Simulation summary

transition-state theory on r²SCAN+rVV10 gives the reaction MoF6 → MoF5* + F* at a full inhibitor layer of butanethiol (bound by BuSH → C4H9* + S* + ½ H2; 2.7 per nm²) on bare W(110) (1.48 nm² cell, gas at 10 Pa) (remark: not checked against measurements; a higher saddle may lie on the way; an unconfirmed saddle; its electronic state is in doubt; the inhibitors move aside, over an unknown barrier; the product can fall back, so it assumes a further step that takes 1 s; with estimated vibrations) a log10(r_net / s⁻¹) per site at 250 °C, competing reactions neglected of 1.6, a log10(r_net / s⁻¹) per site at 400 °C, competing reactions neglected of 1.3 and a log10(r_net / s⁻¹) per site at 550 °C, competing reactions neglected of 1.0.
r2SCAN predicts that La substituting for Cu at an extrinsic stacking fault (ESF) on (111) in Cu (Fm-3m, #225) (remark: this method missed its lab check) has a change in fault energy per 1% of sites, estimated for a dilute random solid solution of -9.5 mJ/m².
HSE06 predicts that O vacancy in the vicinity of the a-InGa3Zn2O8/a-Al2O3 interface (1.9 Å into the amorphous Al2O3 from interface 1, at a site bonded to 2 Al + 1 Ga, Fermi level at the VBM of amorphous InGa3Zn2O8, against O2 molecules) (remark: one site in one model; not checked against measurements) has a formation energy, charge state +1 of 2.14 eV and a formation energy, charge state 0 of 5.14 eV.
ωB97M-V//ωB97X-D3(BJ) gives the gas-phase dissociation TiCl2(OEt)⁻ → TiCl(OEt)⁻ + Cl (remark: not checked against measurements) a ΔE of dissociation at 0 K of 5.12 eV.
HSE06 gives C on O's site in HfO2 (Pca21) (charge -1, spin 1/2, on the O site with 4 Hf at a mean 2.18 Å, about C1 symmetry, nucleus: Hf with 6 O at 2.09 to 2.31 Å and 1 C at 2.21 Å, 2.21 Å from the atom with the most spin) (remark: the electron may be partly the host's own; the isotropic part lacks core polarization) an isotropic hyperfine coupling constant of ¹⁷⁷Hf of 83.0 MHz and a ¹⁷⁷Hf anisotropic hyperfine parameter b (A∥ = a + 2b) of 11.6 MHz.
ωB97M-V/SMD//B3LYP-D4 predicts that the aqueous cleavage of the Si-N bond of Si(NH2)3-NHSiH3 (a cluster model of silicon nitride) by acid hydrolysis with H3O⁺ (3 further explicit waters, etchant at 1 mol/L, associative path) (remark: this method missed its lab check) has an electronic energy ΔE of the prereaction complex referenced to the free reactants of -88.4 kJ mol⁻¹, an electronic energy change from the separated reactants to the first transition state (forming the Si-O bond) of -77.2 kJ mol⁻¹, a ΔEel (separated reactants → INT1 adduct) of -99.2 kJ mol⁻¹, an electronic energy ΔE of the second TS (transfer of 3 H) measured from the separated reactants of -84.3 kJ mol⁻¹, an electronic energy of the adduct intermediate IM2 with respect to the separated reactants of -162.8 kJ mol⁻¹ and an electronic energy of the third transition state (formation of the Si–O bond) with respect to the isolated reactants of -108.7 kJ mol⁻¹.
RPBE//r²SCAN+rVV10 predicts that the etch step (*O)SiF3 + FNO(g) → *ONO + SiF4(g) (FNO breaking the last Si-O back bond; once the site has reacted with 2 HF) on α-cristobalite SiO2(101) surface with a coverage of 4.9 F/nm² (1.63 nm² cell) (remark: not checked against measurements) has an adsorption energy of the pre-reaction complex (negative if exothermic) of -0.04 eV, a relative energy of the separated products (separated reactants = 0) of -0.30 eV, a reaction energy from separated reactants to separated products at the most favorable site found of -0.32 eV, an E(adsorbed products) − E(separated reactants) of 0.04 eV and a desorption energy E_des of the volatile product of -0.34 eV.
RPBE//r²SCAN+rVV10 predicts that the reaction SiH3CH3(g) → SiH2CH3* + H* (dissociative adsorption) at two neighbouring atoms of a step's edge (bare Si and bare Si) on otherwise H-covered 4H-SiC(000-1) with bilayer steps (2.62 nm² cell) (remark: not checked against measurements; a structure isn't fully relaxed; its electronic state is in doubt) has a precursor-state adsorption energy before reaction (negative = bound) of 0.11 eV and a reaction energy from separated reactants to product of -2.19 eV.